DFT results

Formula & Symmetry & System & Method & Remark & Result \\
\hline
Si & - & substitutional Pt impurity ($\mathrm{Pt_{Si}}$), charge +1, spin 1/2, about C3v symmetry, nucleus: Si with 3 Si at 2.35 to 2.38 Å and 1 Pt at 2.36 Å, 3.93 Å from the atom with the most spin, mean of 3 alike & r2SCAN on HSE06 geometries & - & net spin on the atom (in its Voronoi cell) 0.045 electrons \\
quartz (SiO$_2$) & P3$_2$21 & substitutional As on the Si site complexed with substitutional B on the Si site ($\mathrm{As_{Si}}$–$\mathrm{B_{Si}}$), charge +1, spin 1/2, about C1 symmetry, nucleus: Si with 4 O at 1.59 to 1.70 Å, 1.7 Å from the atom with the most spin & PBEsol on HSE06 geometries & HSE06, which gave the structure, may spread the hole too far & net spin on the atom (in its Voronoi cell) -0.003 electrons \\
cassiterite (SnO$_2$) & - & substitutional Fe on the Sn site ($\mathrm{Fe_{Sn}}$), charge +1, spin 3/2, about D2h symmetry, nucleus: Sn with 6 O at 2.04 to 2.12 Å, 3.17 Å from the atom with the most spin, mean of 2 alike & r2SCAN on HSE06 geometries & the ground state is unsure & net spin on the atom (in its Voronoi cell) 0.007 electrons \\
beta-SiC & - & C vacancy complexed with the Si vacancy ($\mathrm{V_{C}}$–$\mathrm{V_{Si}}$), 3C polytype, charge +1, spin 3/2, about C3v symmetry, nucleus: Si with 4 C at 1.88 to 1.89 Å, 4.61 Å from the atom with the most spin, mean of 3 alike & DD-PBE0 on HSE06 geometries & a state with opposed spins is lower; not HSE06's ground state & net spin on the atom (in its Voronoi cell) 0.007 electrons \\
baddeleyite-type HfO$_2$ & - & F interstitial complexed with the H interstitial ($\mathrm{F_{i}}$–$\mathrm{H_{i}}$), charge -1, spin 1/2, about C1 symmetry, nucleus: F with 3 Hf at 2.10 to 2.49 Å and 2 O at 2.25 Å, part of the defect, 3.45 Å from the atom with the most spin & r2SCAN on HSE06 geometries & this charge is never the stable one & net spin on the atom (in its Voronoi cell) 0.003 electrons \\
InP & - & P vacancy ($\mathrm{V_{P}}$), charge 0, spin 1/2, about D2d symmetry, nucleus: P with 4 In at 2.56 to 2.65 Å, 2.65 Å from the atom with the most spin, mean of 4 alike & r2SCAN on HSE06 geometries & this charge is never the stable one; a mean over unlike nuclei or directions & net spin on the atom (in its Voronoi cell) -0.005 electrons \\
AlN & - & N on the Al site ($\mathrm{N_{Al}}$), charge -3, spin 1/2, about C1 symmetry, nucleus: Al with 4 N at 1.81 to 1.90 Å, 2.89 Å from the atom with the most spin & PBEsol on HSE06 geometries & - & net spin on the atom (in its Voronoi cell) 0.021 electrons \\
beta-Si3N4 & P63/m & P on Si's site next to P on Si's site, charge -1, spin 1/2, about C1 symmetry, nucleus: Si with 4 N at 1.73 to 1.76 Å, 2.99 Å from the atom with the most spin & DD-PBE0 on HSE06 geometries & this charge is never the stable one & net spin on the atom (in its Voronoi cell) 0.007 electrons \\
cubic diamond (C) & - & substitutional F impurity ($\mathrm{F_{C}}$), charge 0, spin 3/2, about C3v symmetry, nucleus: F with 1 C at 1.35 Å, part of the defect, 2.02 Å from the atom with the most spin & PBEsol on HSE06 geometries & a state with opposed spins is lower; not HSE06's ground state & net spin on the atom (in its Voronoi cell) 0.204 electrons \\
Ge & - & single vacancy complexed with a single vacancy ($\mathrm{V_{Ge}}$–$\mathrm{V_{Ge}}$), at the measured lattice, charge -2, spin 1, about C2h symmetry, nucleus: Ge with 4 Ge at 2.45 to 2.49 Å, 2.49 Å from the atom with the most spin, mean of 4 alike & r2SCAN on HSE06 geometries & the ground state is unsure; probably depends on the cell's size & net spin on the atom (in its Voronoi cell) 0.026 electrons \\
GaAs & - & As vacancy complexed with the H interstitial ($\mathrm{V_{As}}$–$\mathrm{H_{i}}$), charge -1, spin 1/2, about C1 symmetry, nucleus: Ga with 1 H at 1.58 Å and 3 As at 2.44 to 2.47 Å, 3.92 Å from the atom with the most spin & DD-PBE0 on HSE06 geometries & this charge is never the stable one & net spin on the atom (in its Voronoi cell) 0.014 electrons \\
InGaZnO$_4$ & P2/m & substitutional Al on the Ga site complexed with the Ga vacancy ($\mathrm{Al_{Ga}}$–$\mathrm{V_{Ga}}$), Ga and Zn ordered in rows, charge -2, spin 1/2, about Cs symmetry, nucleus: Zn with 5 O at 1.99 to 2.08 Å, 2.08 Å from the atom with the most spin, mean of 2 alike & PBEsol on HSE06 geometries & - & net spin on the atom (in its Voronoi cell) 0.005 electrons \\
wurtzite GaN & P63mc & interstitial Fe, charge +2, spin 2, about Cs symmetry, nucleus: Ga with 4 N at 1.89 to 2.06 Å and 1 Fe at 2.52 Å, 2.52 Å from the atom with the most spin, mean of 2 alike & DD-PBE0 on HSE06 geometries & - & net spin on the atom (in its Voronoi cell) -0.001 electrons \\
monoclinic ZrO2 & P21/c & vacancy of O next to a vacancy of O, charge -1, spin 1/2, on the O site with 4 Zr at a mean 2.21 Å and the O site with 4 Zr at a mean 2.21 Å, about Ci symmetry, nucleus: Zr with 6 O at 2.05 to 2.29 Å, 3.36 Å from the atom with the most spin, mean of 2 alike & HSE06 & - & net spin on the atom (in its Voronoi cell) 0.055 electrons; net s spin on the atom (in its PAW sphere) 0.002 electrons; net d spin on the atom (in its PAW sphere) 0.033 electrons \\
zinc blende SiGe & - & Ge vacancy ($\mathrm{V_{Ge}}$), an ordered alloy, charge -1, spin 1/2, about Cs symmetry, nucleus: Si with 4 Ge at 2.40 to 2.43 Å, 7.52 Å from the atom with the most spin & PBEsol on HSE06 geometries & a lower, rearranged state exists; the state is in doubt; the ground state is unsure & net spin on the atom (in its Voronoi cell) 0.031 electrons \\
zircon-type HfSiO$_4$ & - & O vacancy complexed with the H interstitial ($\mathrm{V_{O}}$–$\mathrm{H_{i}}$), charge -2, spin 1/2, about C1 symmetry, nucleus: O with 1 Si at 1.72 Å and 2 Hf at 2.09 to 2.21 Å, 3.79 Å from the atom with the most spin & r2SCAN on HSE06 geometries & - & net spin on the atom (in its Voronoi cell) 0.021 electrons \\